{"formula": "C12H26Cl2N2O2", "sg": "P-1, triclinic", "xc": "r2SCAN+rVV10", "effective mass of electrons [mₑ]": 1.70}
{"formula": "AuKRbI", "sg": "R3m, rhombohedral", "xc": "r2SCAN+rVV10", "effective mass of conduction electrons within the a–b plane [mₑ]": 0.45, "electron mass parallel to the c-axis [mₑ]": 1.2}